{"compound": "TiHCl⁺ + H + 2e⁻ channel in electron ionization of gaseous TiH2Cl", "method": "PBE0-D3(BJ)//ωB97X-D3(BJ)", "remark": "not checked against measurements", "thermochemical threshold at 0 K [eV]": 10.19}
{"compound": "fragmentation of an isolated IrO2(OH) molecule into IrO2⁻ and OH upon electron attachment", "method": "CCSD(T)//ωB97X-D3(BJ)", "remark": "not checked against measurements; some of this molecule's thresholds have a large triples correction", "thermochemical threshold at 0 K [eV]": -0.02}
{"compound": "gas-phase dissociative electron attachment e⁻ + SiCpH → SiCp + H⁻", "method": "CCSD(T)//ωB97X-D3(BJ)", "remark": "not checked against measurements", "thermochemical threshold at 0 K [eV]": 2.40}
{"compound": "gas-phase dissociative electron attachment e⁻ + GaMeCl2 → GaMeCl + Cl⁻", "method": "r2SCAN-D4//ωB97X-D3(BJ)", "remark": "not checked against measurements", "thermochemical threshold at 0 K [eV]": 0.77}
{"compound": "Br⁻ production by DEA to gas-phase IrOBr3 with IrOBr2 as the neutral fragment", "method": "ωB97M-V//ωB97X-D3(BJ)", "remark": "not checked against measurements", "thermochemical threshold at 0 K [eV]": -1.65}
{"compound": "the gas-phase ion-pair formation e⁻ + SnMe3(acac) → SnMe2(acac)⁺ + CH3⁻ + e⁻", "system": "acac: acetylacetonato", "method": "PBE0-D3(BJ)//ωB97X-D3(BJ)", "remark": "not checked against measurements", "thermochemical threshold at 0 K [eV]": 7.68}
{"compound": "gas-phase dissociative ionization e⁻ + As(OMe) → As + OCH3⁺ (rearranged) + 2 e⁻", "method": "r2SCAN-D4//ωB97X-D3(BJ)", "remark": "not checked against measurements", "thermochemical threshold at 0 K [eV]": 10.09}
{"compound": "the gas-phase dissociative ionization e⁻ + BH2(vinyl) → BH2 + C2H3⁺ + 2 e⁻", "method": "PBE0-D3(BJ)//ωB97X-D3(BJ)", "remark": "not checked against measurements", "thermochemical threshold at 0 K [eV]": 13.61}